First-principles data

Crystal; Space group; Theory; Remark; Mixing enthalpy with respect to C2/m P2Se3 and C2/m As2Se3 [meV/atom]
AsPSe3; C2/m; HSE06+D3; doubtful: the cell and its end members may not have kept one structure; 9.671